DFT results

r2SCAN meta-GGA predicts that NbZrCAs (P-3m1, No. 164) ((10-10) in-plane biaxial strain of +1.2%) has a cell length c of 24.70 angstrom, a theoretical density of 7.234 g cm⁻³, an average nearest-neighbor distance ⟨dNN⟩ of 2.395 angstrom, a minimum first-shell coordination distance d_min of Nb of 2.246 angstrom, a largest Nb–ligand distance in the first coordination shell of 2.293 angstrom and a lattice strain Δd/d0 of the (10-10) planes of -0.969 %.
HSE06 hybrid DFT predicts that an atomically thin sheet of TiTaS₂Se₂ (remark: doubtful) has a net magnetic moment μ of 0.2 μ_B/atom.
MS1 predicts that intermetallic CeNiMg₃Al (Cmcm, No. 63) has a net magnetic moment μ of 0.2 μ_B/atom.
MACE-MPA-0 (machine-learned potential) predicts that yttrium silicide (YSi₃) (Pm-3m, No. 221) has a VRH shear modulus G of 27.29 GPa, a Young's modulus (Voigt–Reuss–Hill average) of 75.30 GPa, an elastic modulus C11 of 128.3 GPa, an elastic modulus C12 of 92.63 GPa, an elastic modulus C44 of 36.25 GPa and a Voigt-Reuss-Hill Poisson ratio ν_VRH of 0.380.